DFT results

InLiO (P4/mmm)
functional: DFT (PBE)
formation energy from the elements: -1.12 eV/atom